DFT results

conversion of adsorbed CH2CHCCH2 and adsorbed oxygen into adsorbed CH2CHCCH and adsorbed OH on Ir(211)
functional: harmonic transition-state theory on RPBE//rev-vdW-DF2
remark: a much lower path may exist
log10 of the forward rate constant in s⁻¹ (200 °C, per site at unit coverages): -8.4
log10 of the forward rate constant in s⁻¹ (300 °C, per site at unit coverages): -4.7
log10 of the forward rate constant in s⁻¹ (400 °C, per site at unit coverages): -2.1
log10 of the backward rate constant in s⁻¹ (300 °C, per site at unit coverages): -4.3